{"compound": "trigonal AlSrSiH", "space_group": "P3m1", "system": "(01-12) facet", "method": "r2SCAN+rVV10", "remark": "may be polar", "surface energy [J/m²]": 1.1}